a-HfO2 slab with 6.7 surface OH per nm², reaction HfCl4 → HfCl3* + Cl* at a full inhibitor layer of octylphosphonic acid (bound by OctPO3H2 + OH* → PC8H17O3* + H* + H2O; 5.0 per nm²), 1.19 nm² surface unit cell, gas-phase pressure of 10 Pa by transition-state theory on rev-vdW-DF2//r2SCAN+rVV10 (remark: not checked against measurements; from a constrained structure, not a true saddle; one patch of a glass that a learned potential made; the reference layer relaxed to a lower form; with estimated vibrations) => log10 of the first-order rate constant for reaction of the adsorbed species, in s⁻¹, at 250 °C -26.4
amorphous SiO2 with 4.1 OH per nm², reaction O-[C3H9Si]* + TiI4 → O-TiI3* + [C3H9Si]I at a full inhibitor layer of (dimethylamino)trimethylsilane (bound by SiMe3(NMe2) + H* → SiC3H9* + C2H7N; 2.8 per nm²), less one molecule per cell,, 1.45 nm² cell, gas at 10 Pa by transition-state theory on optB88-vdW//r2SCAN+rVV10 (remark: not checked against measurements; one patch of a glass that a learned potential made; the slab has a lower form; with estimated vibrations) => log10 of the first-order rate constant for reaction of the adsorbed species, in s⁻¹, at 400 °C -2.9
bare ruthenium(0001), reaction [C6H5S]* + Hf(NMe2)4 → NMe2* + [C6H5S]Hf(NMe2)3* (Hf(NMe2)4 = tetrakis(dimethylamido)hafnium) at a full inhibitor layer of benzenethiol (bound by PhSH → C6H5S* + ½ H2; 1.9 per nm²), 1.57 nm² surface unit cell, gas-phase pressure of 10 Pa by transition-state theory on optB88-vdW//r2SCAN+rVV10 (remark: not checked against measurements; from a constrained structure, not a true saddle; with estimated vibrations) => log10 of the first-order rate constant for reaction of the adsorbed species, in s⁻¹, at 250 °C -4.9
bare TiN(100), reaction InMe3 → InMe2* + Me* (InMe3 = trimethylindium) at a full inhibitor layer of butanethiol (bound by BuSH → C4H9S* + ½ H2; 5.6 per nm²), less one molecule per cell,, 1.78 nm² cell, gas at 10 Pa by transition-state theory on optB88-vdW//r2SCAN+rVV10 (remark: not checked against measurements; from a constrained structure, not a true saddle; its electronic state is in doubt; the inhibitors move aside, over an unknown barrier; the reference layer relaxed to a lower form; the top may be a constrained point on the way into the layer; with estimated vibrations) => log10 of the first-order rate constant for reaction of the adsorbed species, in s⁻¹, at 250 °C 1.4
bare Cu(111), reaction [C4H7O2]* + HfCl4 → Cl* + [C4H7O2]HfCl3* at a full inhibitor layer of butanoic acid (bound by nPrCOOH → C4H7O2* + ½ H2; 6.1 per nm²), less one molecule per cell,, 1.48 nm² cell, gas at 10 Pa by transition-state theory on optB88-vdW//r2SCAN+rVV10 (remark: not checked against measurements; from a constrained structure, not a true saddle; the top may be a constrained point on the way into the layer; with estimated vibrations) => log10 of the first-order rate constant for reaction of the adsorbed species, in s⁻¹, at 250 °C 1.9
bare tungsten(110), reaction HfCl4 → HfCl3* + Cl* at a full inhibitor layer of aniline (bound by aniline → C6H6N* + ½ H2; 2.7 per nm²), 1.48 nm² surface unit cell, gas-phase pressure of 10 Pa by transition-state theory on rev-vdW-DF2//r2SCAN+rVV10 (remark: not checked against measurements; from a constrained structure, not a true saddle; the top may be a constrained point on the way into the layer; with estimated vibrations) => log10 of the first-order rate constant for reaction of the adsorbed species, in s⁻¹, at 250 °C 12.1